Computed values

Compound	Symmetry	Case	Functional	Lowest zone-centre optic mode frequency (negative when imaginary) [cm-1]
cubic ZnTiIr₂	Fm3̄m, No. 225	(111) plane strained biaxially by -2.4%	DFT-PBE	163.0